Task: estimate the HSE06 result for CuCsGeSe3 (space group P222_1, No. 17).
Answer: calculated least direct gap 1.53 eV, density 5.14 g/cm³ and energy above competing phases 74 meV/atom

Task: estimate the r²SCAN result for the BeThSi (11-24) surface (space group P6_3/mmc, No. 194).
Answer: surface energy 1.77 J/m2

Task: estimate the r²SCAN result for Be3ZnTe4 (space group C2, No. 5).
Answer: calculated least direct gap 2.45 eV

Task: estimate the r2SCANh result for ZrBaSb2O6 (space group P-3m1, No. 164).
Answer: calculated least direct gap 3.55 eV, calculated band gap with spin-orbit coupling 3.50 eV, density 4.52 g/cm³ and energy above competing phases 191 meV/atom

Task: estimate the r2SCAN+DMFT at 600 K result for V2IrO6 (space group P2_1/c, No. 14) (double counting: following, bands: r2scan, kelvin: 600).
Answer: resistivity's change with a tenth of the assumed scattering rate 45 % and paramagnet's electronic thermal conductivity at 600 K by DMFT 2.7 W/(m K)

Q: What does Boltzmann equation in r2SCAN+rVV10 give for SnGeTe2 (space group Pm)?
A: The share of the lattice thermal conductivity that is tunnelling between modes at 300 K by the Boltzmann equation in r2SCAN is 3.65 %, the ratio of the lattice thermal conductivity in r2SCAN with dispersion forces at 300 K in the best direction to that in the worst is 1.4, the lattice thermal conductivity in r2SCAN with dispersion forces at 300 K in the worst direction is 2.08 W/(m K), the mean width of the phonons, as a share of their frequency, in r2SCAN with dispersion forces at 300 K is 2.4 % and the mean lattice thermal conductivity at 300 K by the Boltzmann equation in r2SCAN is 2.44 W/(m K).

Task: estimate the r²SCAN result for MgSnVO3F3 (space group P21/c).
Answer: bulk modulus 148 GPa

Task: estimate the r²SCAN result for ruthenium diselenide (RuSe2) (space group Pa-3, No. 205) (temperature: 300).
Answer: lattice thermal conductivity in its best direction at 300 K by the Boltzmann equation in r2SCAN 22.27 W/(m K), mean lattice thermal conductivity with one isotope of each element at 300 K by the Boltzmann equation in r2SCAN 26.89 W/(m K), share of the heat-carrying phonons' scattering that is by four-phonon collisions at 300 K by the Boltzmann equation in r2SCAN 5.0 %, free path beyond which half of the heat is carried at 300 K by the Boltzmann equation in r2SCAN 55.6 nm, lattice thermal conductivity along a at 300 K by the Boltzmann equation in r2SCAN 22.27 W/(m K) and lattice thermal conductivity along b at 300 K by the Boltzmann equation in r2SCAN 22.27 W/(m K)

Task: estimate the r2SCAN+rVV10 result for PtCdCu2O4 (space group C2/m, No. 12).
Answer: formation energy -0.79 eV/atom

Q: What does r²SCAN give for YMnCo4 (space group F-43m)?
A: The largest atomic moment is 3.95 μB, the magnetisation is 1.41 T, the size of the spin polarisation at Fermi level is 77 % and the lead of parallel spins over the best other order is 97 meV per magnetic atom.

Q: What does r²SCAN give for NbGaSr2O6 (space group I4/m, No. 87)?
A: The magnetic moment is 0.00 μB/atom.

Q: What does r2SCAN+rVV10 give for the (012) surface of Tl5SrTiNbSe8 (space group P21212)?
A: The surface energy is 0.31 J/m2.

Task: estimate the r²SCAN result for Sn7Ba4Na2Sb2O24 (space group P-1, No. 2).
Answer: formation energy -2.09 eV/atom

Task: estimate the HSE06 with spin-orbit coupling where it matters, at 300 K result for ZrNbMoO10As (space group P4_2, No. 77) (carriers: holes).
Answer: density-of-states mass of the holes in HSE06 4.51 mₑ

Q: What does r2SCANh give for Sn2LiKTe3 (space group P4/nmm, No. 129)?
A: The magnetic moment is 0.00 μB/atom.

Task: estimate the Boltzmann equation in r2SCAN+U result for sodium cuprate(III) (NaCuO2) (space group Pnnm, No. 58) (temperature: 300).
Answer: mean lattice thermal conductivity at 300 K by the Boltzmann equation in r2SCAN+U 15.43 W/(m K), lattice thermal conductivity in r2SCAN+U at 300 K in the worst direction 4.83 W/(m K), ratio of the lattice thermal conductivity in r2SCAN+U at 300 K in the best direction to that in the worst 7.4, mean width of the phonons, as a share of their frequency, in r2SCAN+U at 300 K 2.3 % and share of the lattice thermal conductivity that is tunnelling between modes at 300 K by the Boltzmann equation in r2SCAN+U 1.52 %

Task: estimate the HSE06 result for TlCs3SiTe4 (space group P-43n, No. 218).
Answer: calculated least direct gap 2.16 eV

Task: estimate the r2SCAN+rVV10 result for the ordered Cd0.5Zn0.5I2 (110) surface (space group I4_1cd, No. 110) (remark: perhaps lowered by a distortion).
Answer: surface energy 0.25 J/m2

Q: What does a learned potential, Reuss's bound at 300 K, on a structure that the potential relaxed and DFT didn't give for Cs2HgPdF6 (space group Fm-3m)?
A: The Reuss bulk modulus at 300 K by a learned potential is 69.0 GPa.

Q: What does HSE06, on the structure from r2SCAN+U, of the electrons alone, at long wavelengths give for VRh11O18 (space group P3, No. 143)?
A: The refractive index is 2.918 and the birefringence is 0.117.

Task: estimate the r²SCAN result for the monoclinic trinickel tetraselenide (001) surface.
Answer: work function 5.63 eV

Q: What does Boltzmann equation in r2SCAN give for BeAl3As3Te (space group R3m) (temperature: 300)?
A: The mean lattice thermal conductivity in r2SCAN at 300 K is 51.8 W/(m K), the lattice thermal conductivity in its worst direction at 300 K by the Boltzmann equation in r2SCAN is 40.17 W/(m K), the ratio of the best direction's lattice thermal conductivity to the worst's at 300 K by the Boltzmann equation in r2SCAN is 1.43, the mean width of the phonons, as a share of their frequency, at 300 K by the Boltzmann equation in r2SCAN is 0.30 % and the share of the lattice thermal conductivity that is tunnelling between modes at 300 K by the Boltzmann equation in r2SCAN is 0.48 %.

Task: estimate the HSE06 result for YInTe4 (space group I4/mcm).
Answer: calculated band gap 0.50 eV

Task: estimate the r2SCAN+rVV10 result for β-BiI (space group C2/m).
Answer: bulk modulus 14 GPa

Q: What does phonons alone in r2SCAN, at 300 K give for Be2NbZr3B6 (space group P6/mmm, No. 191) (spin-orbit: if heavy)?
A: The phonon-limited resistivity at 300 K is 10.54 μΩ cm and the mean free path of electrons at 300 K in r2SCAN, with any correction for spin-orbit coupling is 16.9 nm.

Q: What does derived from displacements and Berry phases for the dielectric response (r2SCAN) give for Os2CaO6 (space group P-31m, No. 162)?
A: The lowest polar vibration is 175 cm⁻¹.

Task: estimate the r²SCAN result for TlCuHfS3 (space group P21/m).
Answer: calculated band gap 0.87 eV

Task: estimate the r²SCAN result for Be2Ni4Si (space group I4/mmm, No. 139).
Answer: calculated band gap 0.00 eV

Task: estimate the GGA-PBEsol result for the (111) surface of RhPdAl2 (space group Fm-3m).
Answer: work function 4.60 eV

Task: estimate the r²SCAN result for MoNb3N4 (space group P-6m2, No. 187).
Answer: bulk modulus 342 GPa

Q: What does the Bethe-Salpeter equation for an X-ray absorption spectrum (on r2SCAN's bands) give for InGa3N4 (space group P-43m)?
A: The cross-section at the first peak of the N K edge by the Bethe-Salpeter equation is 2.51 Mb.

Task: estimate the r2SCAN+U result for MnNiAg2O4 (space group P2/m, No. 10).
Answer: magnetic moment 0.00 μB/atom